* Mg substituting for Si at the (211) twin boundary in C11b WSi2, one solute atom per 0.85 nm²: RPBE (remark: not checked against measurements) segregation energy from a substitutional site in bulk WSi2 (negative if bound) (most stable site) -1.04 eV